arsenic on Si sites in the tetragonal MoSi2(110) / Ti-terminated TiN(111) coincidence interface, substituting on the most open Si site, one solute atom per 0.71 nm², matched at 4:9 surface cells, rotated by 0.1°, TiN strained by 0.9% and 0.6% by DFT-r2SCAN (remark: not checked against measurements; an idealized interface, with no sites tried inside the TiN) → segregation energy from a substitutional site in bulk MoSi2 (negative if bound) -0.31 eV